[rev-vdW-DF2] SiH adlayer on the Si-terminated IrSi(011) surface (axes b < a < c), 1.57 nm² of surface per periodic cell: eΦ at an adsorbate coverage of 6.4 per nm² = 4.46 eV, Δq_Bader per adsorbate (mean, negative for electron gain) at 6.4 nm⁻² = 0.39 e, eΦ at an adsorbate coverage of 7.6 per nm² = 4.46 eV, Δq_Bader per adsorbate (mean, negative for electron gain) at 7.6 nm⁻² = 0.34 e, eΦ at an adsorbate coverage of 12.7 per nm² = 4.59 eV, Δq_Bader per adsorbate (mean, negative for electron gain) at 12.7 nm⁻² = 0.19 e